DFT results

With r2SCAN+rVV10, we obtain for RbK2Br3 (space group Immm, no. 71) an energy above hull of 5 meV/atom, a cohesive energy of 3.16 eV/atom and a density of 3.04 g/cm³.